As3 Cu1 Ge2(100) slab (space group Imm2), 5.9 Å thick layer
functional: DFT-HSE06
work function: 5.17 eV

CaCu2Ge (space group P63/mmc)
functional: OFR2
density of states within about 0.2 eV of the Fermi level: 0.375 states/eV per atom

Ba1 Ca1 Zn1(110) slab (space group I4mm), 13.6 Å thick layer
functional: DFT (LDA)
density of states within about 0.2 eV of the Fermi level: 0.864 states/eV per atom

Au1 In6 Pd5(001) slab (space group P2/m), 14.0 Å thick layer
functional: DFT-HSE06
density of states within about 0.2 eV of the Fermi level: 0.275 states/eV per atom

Ba1 Mg1 O2(100) slab (space group P4/nmm), 11.8 Å thick layer
functional: HISS
ionization potential: 5.38 eV

As2 Ga2 In1 P1 (space group Cm), neutral phosphorus-on-arsenic antisite defect (next to 3 Ga and 1 In), 36 atoms per supercell, pure elements as reference
functional: r2SCAN+D3(BJ)
remark: doubtful: it includes the strain energy of another functional's geometry
formation energy: -0.02 eV

Ag1 Cu4 Gd1 (space group F-43m), manganese-for-copper substitution, substitution level 1/16
functional: DFT-PBEsol
substitution energy: 0.82 eV

Nb1 Ni4 Rh1 (space group F-43m), neutral niobium vacancy, 24-atom supercell
functional: PBEsol+DMFT
largest lasting moment of a d shell in the paramagnet: 0.237 μB
largest instantaneous moment of a d shell: 1.748 μB